First-principles data

| Compound | Method | Remark | Result |
|---|---|---|---|
| δ-NbN(100) on hexagonal MoS2(0001) | r2SCAN+rVV10 | this method failed a lab check: work of separation | work of separation 0.84 J/m² |
| tetragonal Hf3Si2(100) contact on tetragonal Ba4As2O(001) | r2SCAN+rVV10 with HSE06 band edges | this method failed a lab check: a barrier's change between two metals on one substrate | electron barrier -0.09 eV; hole barrier 1.22 eV |
| 1T'-MoTe2(001) on cubic SrTiO3(110) | r2SCAN+rVV10 | - | shortest distance across 2.95 Å; interface dipole -0.04 eV |
| Mo(110)/β-YF3-type YF3(111) stack | r2SCAN+rVV10 | this method failed a lab check: a work of adhesion's change between two substrates | work of separation 0.85 J/m²; work of adhesion (at most twice the metal's surface energy) 0.85 J/m²; contact angle 138 degrees |
| α2-Ti3Al(0001) contact on trigonal SrGeTeO6(0001) | r2SCAN+rVV10 with HSE06 band edges | this method failed a lab check: a barrier's change between two metals on one substrate | electron barrier 2.58 eV; hole barrier 2.67 eV |
| tetragonal Bi2O2Te(103)/monoclinic ZnAs2(010) | r2SCAN+rVV10 with HSE06 band edges | - | valence offset (film less substrate) 0.52 eV |
| cubic SrTiO3(100)/cubic Ge(100) | r2SCAN+rVV10 | this method missed its lab check | valence offset (film less substrate) -2.44 eV; conduction offset (film less substrate) -0.55 eV |
| crystalline Ni deposited on HfO2 | DFT (r2SCAN) | a learned potential made the glass; this method failed its lab check | effective work function 4.532 eV |